Calculated properties

- CsKNaSb [P3̄m1]: r2SCAN+rVV10 √⟨u_c²⟩ of Sb at 298 K 0.152 Å, √⟨u_⊥c²⟩ of Sb at 298 K 0.129 Å
- CdMoTeO₆ [P4̄2₁m]: r2SCAN+rVV10 √⟨u_c²⟩ of Cd at 298 K 0.112 Å, √⟨u_⊥c²⟩ of Cd at 298 K 0.088 Å, √⟨u_c²⟩ of Mo at 298 K 0.093 Å, √⟨u_⊥c²⟩ of Mo at 298 K 0.088 Å, √⟨u_c²⟩ of Te at 298 K 0.085 Å, √⟨u_⊥c²⟩ of Te at 298 K 0.084 Å